GaBN2 [P3m1], +2% biaxial strain in the (0001) plane, other dimensions held by SCAN => hole mass (harmonic mean over directions) 0.625 m_e, energy relative to the unstrained cell 11.34 meV/atom, mean in-plane stress, positive in tension 10.37 GPa
Al5Ga3N8 [C222] by HSE06 (remark: doubtful) => hole mass (harmonic mean over directions) 0.575 m_e
CuCN [R3m] by r²SCAN+rVV10 => hole mass (harmonic mean over directions) 2.157 m_e
Ca2BiNbO6 [C2/m] by GLLB-SC => hole mass (harmonic mean over directions) 0.615 m_e